First-principles data

Bi1 Ca2 O6 Sc1 in Fm-3m, No. 225 by DFT-PBEsol (remark: doubtful) => hole effective mass (harmonic mean over directions) 1.151 m_e